Computed values

compound; symmetry; case; method; remark; result
tetragonal Zn2SnSiAs4; I-4; Ce on the Zn site, site 2c at 0 0.5 0.25, in the growth that favours it most; r2SCAN with HSE06 band edges; further charges may be stable; formation energy (EF = Eg/2) 2.51 eV
IrP2; P21/c; P vacancy, site 4e at 0.34 0.62 0.13; r2SCAN with HSE06 band edges; further charges may be stable; "number of unpaired spins in charge state +1 0.00; number of unpaired spins in charge state 0 1; number of unpaired spins in charge state -1 2"
Co2TiGa; Fm-3m; (100) surface, ending in half a plane of Co over TiGa; DFT (r2SCAN); -; mean of the two principal surface stresses (tension positive) 3.2 N/m
(110) cubic Co3Ni surface; Pm-3m; outermost layer half a plane of Co, subsurface CoNi; DFT (r2SCAN); -; perpendicular relaxation of the outermost cobalt atoms away from the slab's central plane -0.16 Å
(103) tetragonal YPt5Al2 surface; I4/mmm; outermost layer half a plane of Y, subsurface Pt; DFT (r2SCAN); -; surface energy per unit area 1.97 J/m^2
orthorhombic BaB2Se4; Cccm; Ba vacancy; hybrid DFT (HSE06); -; "(0/2−) thermodynamic transition level above the valence band edge 0.75 eV; (0/2−) thermodynamic transition level below the conduction band edge 1.79 eV"
tetragonal Li8N2Se; I41md; F on the Se site; DD-RSH-CAM; -; "(+/0) thermodynamic transition level above the valence band edge 2.22 eV; (+/0) thermodynamic transition level below the conduction band edge 1.51 eV; (0/−) thermodynamic transition level above the valence band edge 3.06 eV; (0/−) thermodynamic transition level below the conduction band edge 0.67 eV"
rhombohedral ZnInGaO4; R3m; Zr on the Zn site; DD-RSH-CAM; further charges may be stable; "(2+/+) thermodynamic transition level above the valence band edge 4.36 eV; (2+/+) thermodynamic transition level below the conduction band edge 0.11 eV; (+/0) thermodynamic transition level above the valence band edge 4.44 eV; (+/0) thermodynamic transition level below the conduction band edge 0.03 eV"
Ti4C3O; Cmmm; (010) surface, ending in Ti2C2 over Ti2CO and, on the other side, ending in Ti2CO over Ti2C2; DFT (r2SCAN); -; "averaged surface energy E_surf 1.64 J/m^2; mean direction-averaged surface stress (tensile positive) 3.5 N/m"
(100) orthorhombic SrIrIn4 surface; Pmma; outermost layer half a plane of In, subsurface In and SrIrIn; DFT (r2SCAN); -; mean of the two principal surface stresses (tension positive) -0.1 N/m
(001) tetragonal Sr2RuRhSi2 surface; P-4m2; outermost layer Sr, subsurface Si; DFT (r2SCAN); -; "energy per unit area to cleave the crystal 34.3 meV/Å^2; mean of the two principal surface stresses (tension positive) 0.3 N/m"
AgCuInGaTe4; I-4; Sr on Ag's site; hybrid DFT (HSE06); -; "(+/0) thermodynamic transition level above the valence band edge 1.10 eV; (+/0) thermodynamic transition level below the conduction band edge 0.00 eV"